In experiments on InTe (tetragonal, I4/mcm), the density is 6.29 g/cm³. With PBE+D3(BJ), we obtain for indium(II) telluride (#12) a lattice constant a of 12.39 Å, a lattice constant b of 4.454 Å, a lattice constant c of 4.713 Å, a density of 6.595 g/cm³, a mean distance to the nearest neighbour of 2.880 Å and a β of the conventional cell of 110.2 °.